Computed values

Q: What does GGA-PBEsol give for a substitutional Cr impurity at the Mo site in Mo-Cu-Al compound MoCuAl4 (#123) (on 1 of 4 sublattice sites)?
A: The substitution energy is 0.35 eV.

Task: estimate the HSE result for bismuth tantalate (#8).
Answer: shortest distance between two atoms 1.836 Å

Task: estimate the MACE-MPA-0 (machine-learned potential) result for Bi2In2S2SeTe3 (#44).
Answer: highest zone-centre vibration of the computed cell 209.8 cm⁻¹

Task: estimate the HSE result for the Mg-La-Pt compound Mg2LaPt (#63).
Answer: energy of formation -0.79 eV per atom

Q: What does GGA-PBEsol give for a substitutional Bi impurity at the Mo site (site 3 of 3) in a sheet of Mo3W2S2Se8 (on 1 of 6 sublattice sites)?
A: The lattice constant a is 3.278 Å, the lattice constant b is 29.02 Å, the height between the outermost atoms is 3.609 Å, the mean distance from the doped site to its 6 nearest neighbours is 2.815 Å and the change in area per atom is 4.562 %.

Task: estimate the BEEF-vdW result for the Ir-Co-Al compound Ir2CoAl4 (#166).
Answer: volume 14.7 Å³ per atom

Q: What does GGA-PBEsol give for a (110)-oriented surface of Hf-Pd-Ni compound HfPdNi (#107) (t_film = 4.6 Å)?
A: The surface energy is 1.72 J/m².

Q: What does MS1 give for the (100) surface of W2RuNi (I4/mmm) (3.8 Å film)?
A: The work function is 4.34 eV.

Q: What does PET-OMat-S (machine-learned potential) give for the Ru-Pt-Pd compound RuPt4Pd (#123)?
A: The shear modulus (Hill average) is 81.63 GPa, the Young's modulus (Hill average) is 219.3 GPa, the elastic constant C11 is 367.8 GPa, the elastic constant C12 is 154.2 GPa, the elastic constant C13 is 187.5 GPa and the elastic constant C33 is 306.5 GPa.

Task: estimate the HSE result for a substitutional Zr impurity at the Sn site in strontium orthostannate (#138) (on 1 of 4 sublattice sites).
Answer: lattice constant a 5.795 Å, lattice constant c 12.47 Å, mean distance from the doped site to its 6 nearest neighbours 2.078 Å and change in volume per atom 0.826 %

Q: What does r²SCAN give for a neutral Ni monovacancy (site 3 of 4) in Ca-Ni-In compound Ca3Ni8In (#160) (supercell size: 36 atoms)?
A: The density of states within about 0.4 eV of the Fermi level is 0.822 states/eV per atom.

Task: estimate the GGA-PBEsol result for the titanium platinum antimonide Ti10PtSb5 (#97).
Answer: density of states within about 0.4 eV of the Fermi level 0.936 states/eV per atom

Task: estimate the r²SCAN result for a (100)-oriented surface of Ta-W compound TaW6 (#139) (t_film = 6.3 Å).
Answer: surface energy 4.23 J/m²

Task: estimate the HSE result for Zr2V3Cr (R-3m).
Answer: density of states within about 0.4 eV of the Fermi level 0.787 states/eV per atom

Task: estimate the r²SCAN result for a (001)-oriented surface of Ta-Ir compound TaIr2 (#141) (t_film = 12.0 Å).
Answer: density of states within about 0.2 eV of the Fermi level 0.591 states/eV per atom

Task: estimate the GGA-PBEsol result for the potassium lithium silver selenide K2LiAgSe2 (#115).
Answer: bulk modulus 29 GPa